DFT results

We ran G0W0 from r2SCAN on Mg3Sb2 in P-3m1 (on the r2SCAN+rVV10 structure) and found that its calculated VBM–CBM gap is 0.96 eV. When it is measured, the band gap is 0.82 eV (0 K).